Computed values

HfWCSi in R3m, +0.8% (0001) biaxial strain by WC -> mean density of states in a window of roughly ±0.2 eV centred on EF 0.260 states/eV per atom, Fermi-surface average of vF 3.486 10⁵ m/s